{"compound": "elementary step Co(PF3)* + * → Co* + PF3* on CoSi2(110) (Co/Si termination)", "method": "r2SCAN+rVV10//rev-vdW-DF2", "remark": "the same calculation in rev-vdW-DF2 missed its lab check", "activation energy (Ea) relative to the adsorbed reactant state [eV]": 0.90}
{"compound": "bare Ta(110)", "system": "C atom (in C6H18N3Si; bonded to 3 H and N; 5.1 Å above the adsorbate-free surface's top heavy atom; one of 5 alike) of reacted SiH(NMe2)3 (split into C6H18N3Si (on Ta) and H (on Ta)), coverage 0.81 per nm²", "method": "r2SCAN ΔSCF on r2SCAN+rVV10 geometries", "remark": "not checked against measurements; other products may be lower; the hole is probably overscreened in this small cell; a charge-transfer final state, so the main line may lie higher", "ΔBE(C 1s) vs. C bonded to 3 H and N in SiH(NMe2)3(g) (adsorbate-free surface work function added) [eV]": 0.03, "final-state (screening) part of the C 1s shift (relative to C bonded to 3 H and N in gaseous SiH(NMe2)3, after adding the adsorbate-free surface's work function) [eV]": -1.61}
{"compound": "amorphous SiO2 with a surface OH density of 4.1 nm⁻²", "system": "band of the Hf-N stretch of N bonded to two C and Hf (the highest in wavenumber of 3 such; one mode per cell) at the reacting site after the step O-H* + Hf(NEtMe)4 → O-Hf(NEtMe)3* + HNEtMe, 1.5 nm² cell", "method": "r2SCAN+rVV10", "remark": "such values missed their lab check in r2SCAN+rVV10; one small patch, and a learned potential made the glass; the product may have lower forms", "harm. freq. [cm⁻¹]": 577, "harmonic frequency ω of the deuterated analog (D for H) [cm⁻¹]": 503}
{"compound": "Ge–Si bond cleavage in Ge(OH)3-SiH3 (SiGe cluster model) by HF2⁻ and NH4⁺ in aqueous solution", "system": "3 further explicit waters, etchant at 1 mol/L, its parts already together, a second alternative to the lowest path found, associative path", "method": "LC-ωPBE-D3(BJ)/SMD//B3LYP-D4", "remark": "this method missed its lab check; a structure keeps a stray imaginary mode; ωB97M-V's barriers for Ge and SiGe are far above those from measured etch rates", "overall free-energy barrier ΔG‡ (25 °C, largest climb from the reactants or any earlier minimum) [kJ/mol]": 181.1}